DFT results

AlGa2As2Sb (Imm2, No. 44), neutral V_Sb, 30-atom cell, from the pure elements | PBEsol (remark: doubtful: it includes the strain energy of another functional's geometry) | energy of formation: 2.64 eV
Ga7Te10 (R32), neutral Ga vacancy (site 3 of 3), 34-atom cell, Te-rich | PBEsol | energy of formation: 0.94 eV
barium titanium oxide (Pm, No. 6), neutral V_O (next to 1 Ti), 30-atom cell, from the pure elements | PBE (remark: doubtful: it includes the strain energy of another functional's geometry) | energy of formation: 5.22 eV
ordered Sn0.125Si0.375Ge0.5 (Amm2, No. 38), neutral Si_Sn, under -2% of biaxial strain in the (001) plane, 32-atom cell, from the pure elements | PBE | energy of formation: -0.49 eV
ordered Hf0.5Ti0.5Si (Pmc21, No. 26), neutral Ti_i, 32-atom cell, from the pure elements | LDA | energy of formation: 4.12 eV
Na6Cl5Br (P2/m), neutral Na vacancy (site 4 of 4), 24-atom cell, from the pure elements | PBE | energy of formation: 4.61 eV
Bi2Se (P-3m1, No. 164), neutral V_Se (6-fold site), 36-atom cell, Se-rich | PBEsol | energy of formation: 1.05 eV
Cd4SSe2Te (P3m1, No. 156), neutral V_S, 32-atom cell, from the pure elements | r2SCAN+D3(BJ) (remark: doubtful: it includes the strain energy of another functional's geometry) | energy of formation: 3.24 eV
MoNbS2Se2 (P-6m2, No. 187), neutral S_Se, 24-atom cell, from the pure elements | rev-vdW-DF2 | energy of formation: -0.46 eV
ordered Ga1.5Al0.5O3 (R3, No. 146), neutral V_Ga (site 3 of 3), 40-atom cell, from the pure elements | PBEsol | energy of formation: 9.26 eV
Cd3SSeTe (P3m1, No. 156), neutral V_Cd (next to 1 S and 3 Te), 24-atom cell, from the pure elements | PBE+D3(BJ) (remark: doubtful: it includes the strain energy of another functional's geometry) | energy of formation: 2.43 eV
WMoSi4 (Cmmm), neutral Si-on-Mo antisite, 48-atom cell, from the pure elements | PBE (remark: doubtful: it includes the strain energy of another functional's geometry) | energy of formation: 5.70 eV
Hf2Ti3CN4 (R3m), neutral N-on-C antisite, 40-atom cell, from the pure elements | TPSS (remark: doubtful: it includes the strain energy of another functional's geometry) | energy of formation: -1.57 eV
Cd3Zn3S5Se (P3m1), neutral Zn vacancy (site 1 of 3), 36-atom cell, from the pure elements | LDA (remark: doubtful) | energy of formation: 3.87 eV
ordered InP0.5As0.5 (P-4m2, No. 115), neutral In_P, 32-atom cell, from the pure elements | PBE | energy of formation: 2.17 eV
indium monoantimonide-I, neutral V_Sb, 32-atom cell, Sb-rich | PBE | energy of formation: 2.18 eV
NiTiSi4 (R-3m, No. 166), neutral V_Ni, 24-atom cell, from the pure elements | SCAN (remark: doubtful: it includes the strain energy of another functional's geometry) | energy of formation: 2.18 eV
ZnReTaSc (F-43m, No. 216), neutral Zn_Sc, 32-atom cell, from the pure elements | MACE-MPA-0 (machine-learned potential) | energy of formation: 1.08 eV
wurtzite aluminum monophosphide (P63mc, No. 186), neutral Al_P, 36-atom cell, Al-rich | rev-vdW-DF2 (remark: doubtful: it includes the strain energy of another functional's geometry) | energy of formation: 2.94 eV
delta-MoN (P63mc), neutral N vacancy (site 2 of 2), 32-atom cell, N-rich | SevenNet-0 (machine-learned potential) | energy of formation: 1.51 eV
CdHg2ZnTe4 (I-4), neutral Cd-on-Zn antisite, 32-atom cell, from the pure elements | r²SCAN | energy of formation: 0.05 eV
W3GeSi5 (Fmm2), neutral Ge-on-W antisite (next to 3 Ge and 7 Si), 27-atom cell, from the pure elements | r²SCAN | energy of formation: 5.31 eV
ordered Hg0.25Zn0.75Te (P3m1, No. 156), neutral Hg_Zn (site 1 of 3), 32-atom cell, from the pure elements | PBE | energy of formation: 0.61 eV
rock-salt zirconium(III) nitride (Fm-3m, No. 225), neutral C_i, 32-atom cell, N-rich | r²SCAN | energy of formation: 4.03 eV
AlYLiSi2 (Imm2, No. 44), neutral Li_Al, 35-atom cell, from the pure elements | MACE-MPA-0 (machine-learned potential) | energy of formation: 0.16 eV
ZnMg2O3 (I4/mmm, No. 139), neutral Mg_Zn, under +0.75% of biaxial strain in the (001) plane, 30-atom cell, from the pure elements | PBEsol | energy of formation: -2.86 eV
ZnCdMg6O8 (P2/m, No. 10), neutral V_Mg (site 4 of 4), 32-atom cell, from the pure elements | MACE-MPA-0+D3(BJ) (machine-learned potential) | energy of formation: 7.17 eV
Al2AsSb (Cm), neutral Sb vacancy (site 1 of 2), 32-atom cell, from the pure elements | PBE | energy of formation: 3.21 eV
ordered CdSe0.4Te0.6 (Cm, No. 8), neutral V_Cd (site 1 of 5), 30-atom cell, from the pure elements | PET-MAD-S 1.6 (machine-learned potential) | energy of formation: 2.91 eV
MgCu2-type Al2Ca, neutral V_Al, 24-atom cell, Ca-rich | r²SCAN | energy of formation: 0.94 eV
ordered Si0.5Ge2.5N4 (Pm, No. 6), neutral V_N (site 1 of 8), 28-atom cell, from the pure elements | PW91 (remark: doubtful: it includes the strain energy of another functional's geometry) | energy of formation: 2.11 eV
In4N3P (P-43m, No. 215), neutral V_P, 32-atom cell, from the pure elements | r²SCAN | energy of formation: 1.30 eV